Calculated properties

At the DFT (r2SCAN) level, KLiSi₂O₅ (space group P2₁, monoclinic) shows a density of 2.57 g/cm³, an energy above competing phases of -16 meV/atom and a cohesive energy of 5.69 eV/atom. According to r2SCAN+rVV10, CaCu₂O₂ (space group I4₁/amd, tetragonal) has a volume of 12.8 Å³ per atom.